According to r²SCAN, N on O's site in amorphous Ga-Zn oxide (Ga:Zn = 2:1) (at an O site originally bonded to Ga at 1.94 Å, Zn at 1.97 Å, Zn at 1.98 Å, Ga at 2.13 Å) (remark: a learned potential made the glass; not checked against measurements, and a related check on crystals missed; one site in one model) has a (+1/-1) charge transition level above the VBM of 0.23 eV.
According to r²SCAN, an extra Ge atom in amorphous SiO2 (charge 0, mean over cells) (remark: a learned potential made the glass) has a q_Bader(Ge) at the starting point of migration of 0.88 e, a total spin moment at the initial state (IS) of the hop of 0 μB, a shortest interatomic distance to Ge in the initial state of migration of 1.81 Å and a network deformation energy of the glass in the initial configuration of the diffusion hop of 5.23 eV.